Formula	System	Theory	Remark	Result
aqueous cleavage of the Si-Si bond of Si(SiH3)(NH2)(OH)-SiH3 (a cluster model of silicon with nitrogen) by water	pure water, 3 explicit water molecules added, via the associative pathway	LC-ωPBE-D3(BJ)/SMD//B3LYP-D4	this method missed its lab check	ΔG‡ at 25 °C (maximum rise in G from the reactants or any prior minimum) 66.7 kJ/mol; lg(k/s⁻¹) per bond from Eyring theory in pure H2O at 25 °C 1.1
silicon nitride wet-etch step in which aqueous H<sub>3</sub>O⁺ breaks the Si-N bond of the model cluster Si(OH)<sub>3</sub>-NH<sub>2</sub> by acid hydrolysis	with 2 extra explicit water molecules and 1 M etchant, via an associative route other than the lowest route identified	LC-ωPBE-D3(BJ)/SMD//B3LYP-D4	this method missed its lab check; ωB97M-V's Si-N barriers are far below those from measured etch rates	ΔG‡ at 25 °C (maximum rise in G from the reactants or any prior minimum) 39.8 kJ/mol
water-mediated B–F bond cleavage in aqueous [B(OH)<sub>3</sub>–F]⁻	3 further explicit waters, in pure water, dissociative path	ωB97M-V/SMD//B3LYP-D4	this method missed its lab check	ΔG‡ at 25 °C (maximum rise in G from the reactants or any prior minimum) 41.3 kJ/mol; lg(k/s⁻¹) per bond from Eyring theory in pure H2O at 25 °C 5.6
aqueous cleavage of the Si-N bond of Si(OH)-NH at a corner of the cage Si4(NH)6, whose other corners bear H (a cluster model of silicon nitride) by water	3 additional explicit water molecules, pure water, direct pathway without an adduct	PBE0-D3(BJ)/SMD//B3LYP-D4	this method missed its lab check; ωB97M-V's Si-N barriers are far below those from measured etch rates	ΔG‡ at 25 °C (maximum rise in G from the reactants or any prior minimum) 56.0 kJ/mol; lg(k/s⁻¹) per bond from Eyring theory in pure H2O at 25 °C 3.0
aqueous reaction Si(NH<sub>2</sub>)F<sub>2</sub>-NHSiH<sub>3</sub> + OH⁻ (Si–N scission, SiN_x cluster model)	with 3 extra explicit water molecules and 1 M etchant, via an associative route other than the lowest route identified	PBE0-D3(BJ)/SMD//B3LYP-D4	this method missed its lab check; ωB97M-V's Si-N barriers are far below those from measured etch rates	ΔG‡ at 25 °C (maximum rise in G from the reactants or any prior minimum) 53.0 kJ/mol
hydrolysis of Si(OSiH<sub>3</sub>)<sub>2</sub>(OH)-NHSiH<sub>3</sub> (a SiON cluster model) at the Si-N bond by liquid water	+3 explicit H2O, pure H2O, associative, not the lowest path found	PBE0-D3(BJ)/SMD//B3LYP-D4	this method missed its lab check; ωB97M-V's Si-N barriers are far below those from measured etch rates	ΔG‡ at 25 °C (maximum rise in G from the reactants or any prior minimum) 76.5 kJ/mol
oxidation by aqueous ClO⁻ of the Si–H bond in silicon modeled as a Si(SiH<sub>3</sub>)<sub>3</sub>–H cluster	concerted oxidation pathway, an alternative to the lowest one located, 3 additional explicit waters, etchant concentration 1 mol/L	r2SCAN-D4/SMD//B3LYP-D4	this method missed its lab check	ΔG‡ at 25 °C (maximum rise in G from the reactants or any prior minimum) 52.2 kJ/mol
attack of aqueous HCl that severs the Zn–O bond of Zn(OH)(H<sub>2</sub>O)<sub>2</sub>–OZn(OH)(H<sub>2</sub>O)<sub>2</sub> (a molecular model of indium, gallium, zinc or tin oxides such as IGZO or ITO)	with 3 extra waters treated explicitly, 1 mol L⁻¹ preassembled etchant, metal first coordinates the incoming group	r2SCAN-D4/SMD//B3LYP-D4	this method missed its lab check; the metal has fewer neighbors than in many solids, so may react far more easily than its film; the metal may hold too few waters; ωB97M-V's barriers on metals are below measured ones; forms with a further bridge, which can be much lower, were left out	ΔG‡ at 25 °C (maximum rise in G from the reactants or any prior minimum) 43.3 kJ/mol; per-bond log10 TST rate (rate in s⁻¹) for 1 M preassociated etchant at T = 25 °C 5.2
aqueous cleavage of the Si-C bond of Si(OH)3-CH2NH2 (a cluster model of a low-k film, as made or after a plasma) by acid hydrolysis with H3O⁺	with 3 extra explicit water molecules and 1 M etchant, via an associative route	PBE0-D3(BJ)/SMD//B3LYP-D4	this method missed its lab check	ΔG‡ at 25 °C (maximum rise in G from the reactants or any prior minimum) 160.3 kJ/mol; lg(k/s⁻¹) per bond from Eyring theory at 25 °C and c(etchant) = 1 mol/L -15.3
the aqueous cleavage of the Si-Si bond of Si(SiH3)(OH)F-SiH3 (a cluster model of silicon) by HF	3 further explicit waters, etchant at 1 mol/L, an alternative to the lowest path found, associative path	DLPNO-CCSD(T)/CBS//B3LYP-D4 plus ωB97M-V/SMD solvation	this method missed its lab check	ΔG‡ at 25 °C (maximum rise in G from the reactants or any prior minimum) 87.1 kJ/mol
aqueous cleavage of the Si-O bond of Si(CH3)3-OSi(OH)3 (a cluster model of a silylated oxide or low-k film) by HF2⁻ with NH4⁺	with 3 extra waters treated explicitly, 1 mol L⁻¹ preassembled etchant, direct pathway involving no adduct	ωB97M-V/SMD//B3LYP-D4	this method missed its lab check	ΔG‡ at 25 °C (maximum rise in G from the reactants or any prior minimum) 77.3 kJ/mol; per-bond log10 TST rate (rate in s⁻¹) for 1 M preassociated etchant at T = 25 °C -0.7
H<sub>3</sub>PO<sub>4</sub>-induced Si–O bond breaking in SiF<sub>3</sub>-OAs(OH)<sub>2</sub>, a model compound for arsenic-doped oxide (AsSG), in water	with 3 extra explicit water molecules and 1 M etchant, via an associative route	ωB97M-V/C-PCM//B3LYP-D4	this method missed its lab check	ΔG‡ at 25 °C (maximum rise in G from the reactants or any prior minimum) 52.0 kJ/mol; lg(k/s⁻¹) per bond from Eyring theory at 25 °C and c(etchant) = 1 mol/L 3.7
aqueous oxidation of the Si-H bond of Si(SiH3)(PH2)(OH)-H (a cluster model of silicon with phosphorus) by peracetic acid	concerted oxidation pathway, an alternative to the lowest one located, 3 additional explicit waters, etchant concentration 1 mol/L	r2SCAN-D4/SMD//B3LYP-D4	this method missed its lab check	ΔG‡ at 25 °C (maximum rise in G from the reactants or any prior minimum) 66.8 kJ/mol
the aqueous cleavage of the Si-O bond of Si(OH)3-OSiH3 (a cluster model of SiO2) by HF2⁻ with NH4⁺	3 further explicit waters, etchant at 1 mol/L, its parts already together, associative path	r2SCAN-D4/SMD//B3LYP-D4	this method missed its lab check	ΔG‡ at 25 °C (maximum rise in G from the reactants or any prior minimum) 42.8 kJ/mol; per-bond log10 TST rate (rate in s⁻¹) for 1 M preassociated etchant at T = 25 °C 5.3
aqueous cleavage of the Si-O bond of Si(OSi(OH)3)2F-OSi(OH)3 (a cluster model of SiO2) by water	+3 explicit H2O, pure H2O, associative, not the lowest path found	ωB97M-V/SMD//B3LYP-D4	this method missed its lab check	ΔG‡ at 25 °C (maximum rise in G from the reactants or any prior minimum) 66.1 kJ/mol
aqueous cleavage of the Si-N bond of Si(NH2)2(OH)-NHSiH3 (a cluster model of silicon nitride) by HO2⁻ (keeping its O-O bond)	with 3 extra explicit water molecules and 1 M etchant, via an associative route	ωB97M-V/SMD//B3LYP-D4	this method missed its lab check; ωB97M-V's Si-N barriers are far below those from measured etch rates	ΔG‡ at 25 °C (maximum rise in G from the reactants or any prior minimum) 45.5 kJ/mol; lg(k/s⁻¹) per bond from Eyring theory at 25 °C and c(etchant) = 1 mol/L 4.8; log k<sub>2</sub> (Eyring, per bond, k<sub>2</sub> in M⁻¹ s⁻¹, 25 °C, infinite dilution) 4.8
breaking of the Si-O bond of Si(OH)<sub>2</sub>F-OH with HF as the aqueous etchant	with 3 extra explicit water molecules and 1 M etchant, via an associative route	PBE0-D3(BJ)/SMD//B3LYP-D4	this method missed its lab check	ΔG‡ at 25 °C (maximum rise in G from the reactants or any prior minimum) 39.8 kJ/mol; lg(k/s⁻¹) per bond from Eyring theory at 25 °C and c(etchant) = 1 mol/L 5.8
aqueous cleavage of the Si-O bond of Si(OSiH3)2(SiH3)-OSiH3 (a cluster model of silicon's native oxide) by HF with H3O⁺	3 additional explicit water molecules, 1 M preassociated etchant, associative pathway	LC-ωPBE-D3(BJ)/SMD//B3LYP-D4	this method missed its lab check	ΔG‡ at 25 °C (maximum rise in G from the reactants or any prior minimum) 64.9 kJ/mol; per-bond log10 TST rate (rate in s⁻¹) for 1 M preassociated etchant at T = 25 °C 1.4
the aqueous cleavage of the B-N bond of B(OH)2-NHSiH3 (a cluster model of SiBN) by acid hydrolysis with H3O⁺	3 further explicit waters, etchant at 1 mol/L, an alternative to the lowest path found, associative path	LC-ωPBE-D3(BJ)/SMD//B3LYP-D4	this method missed its lab check	ΔG‡ at 25 °C (maximum rise in G from the reactants or any prior minimum) 55.0 kJ/mol
H<sub>3</sub>PO<sub>4</sub>-induced splitting of GaCl<sub>2</sub>(H<sub>2</sub>O)-PH<sub>2</sub> (GaP model cluster) at its Ga–P bond under aqueous conditions	3 additional explicit water molecules, 1 M etchant, pathway in which the metal first binds the incoming group	PBE0-D3(BJ)/SMD//B3LYP-D4	this method missed its lab check; the metal has fewer neighbors than in many solids, so may react far more easily than its film; the metal may hold too few waters; ωB97M-V's barriers on metals are below measured ones	ΔG‡ at 25 °C (maximum rise in G from the reactants or any prior minimum) 40.4 kJ/mol; lg(k/s⁻¹) per bond from Eyring theory at 25 °C and c(etchant) = 1 mol/L 5.7
aqueous-phase hydrolysis of the Ta-O linkage by H<sub>3</sub>O⁺ in the TaO(OH)<sub>2</sub>-OTaO(OH)<sub>2</sub> cluster representing Ta<sub>2</sub>O<sub>5</sub>	3 extra explicit H2O, [etchant] = 1 M, hydrolysis pathway	ωB97M-V/SMD//B3LYP-D4	this method missed its lab check; the metal has fewer neighbors than in many solids, so may react far more easily than its film; the metal may hold too few waters; ωB97M-V's barriers on metals are below measured ones; forms with a further bridge, which can be much lower, were left out	ΔG‡ at 25 °C (maximum rise in G from the reactants or any prior minimum) 77.8 kJ/mol; lg(k/s⁻¹) per bond from Eyring theory at 25 °C and c(etchant) = 1 mol/L -0.8
aqueous oxidation of the Si-H bond of Si(OSiH3)(SiH3)(OH)-H (a cluster model of silicon with oxygen) by HO2⁻	3 extra explicit H2O, [etchant] = 1 M, multistep oxidation pathway	LC-ωPBE-D3(BJ)/SMD//B3LYP-D4	this method missed its lab check	ΔG‡ at 25 °C (maximum rise in G from the reactants or any prior minimum) 80.2 kJ/mol; lg(k/s⁻¹) per bond from Eyring theory at 25 °C and c(etchant) = 1 mol/L -1.3
aqueous cleavage of the Si-Si bond of SiH2(OH)-SiH2CH3 (a cluster model of carbon-doped silicon) by F⁻	with 3 extra explicit water molecules and 1 M etchant, via an associative route	r2SCAN-D4/SMD//B3LYP-D4	this method missed its lab check	ΔG‡ at 25 °C (maximum rise in G from the reactants or any prior minimum) 80.4 kJ/mol; lg(k/s⁻¹) per bond from Eyring theory at 25 °C and c(etchant) = 1 mol/L -1.3
the aqueous cleavage of the Ga-O bond of Ga(OH)2(H2O)-OGa(OH)2(H2O) (a cluster model of Ga2O3) by Cl⁻	3 further explicit waters, etchant at 1 mol/L, a path on which the metal first binds the new group	r2SCAN-D4/SMD//B3LYP-D4	this method missed its lab check; the metal has fewer neighbors than in many solids, so may react far more easily than its film; the metal may hold too few waters; ωB97M-V's barriers on metals are below measured ones; forms with a further bridge, which can be much lower, were left out	ΔG‡ at 25 °C (maximum rise in G from the reactants or any prior minimum) 23.4 kJ/mol; lg(k/s⁻¹) per bond from Eyring theory at 25 °C and c(etchant) = 1 mol/L 8.7